Computed values

According to r2SCAN, BeGeN2 [Pna21] has a volume per atom of 9.2 Å³/atom.
At the r2SCAN level, Mg2Cd3Pb4 [I4/mmm] shows a volume per atom of 25.8 Å³/atom.
At the r2SCAN+rVV10 level, ordered K0.3Li0.7BeP [Pm] shows a volume per atom of 16.8 Å³/atom.
At the PBE+U level, Mn2GeRuO6 [R3] shows a volume per atom of 11.2 Å³/atom.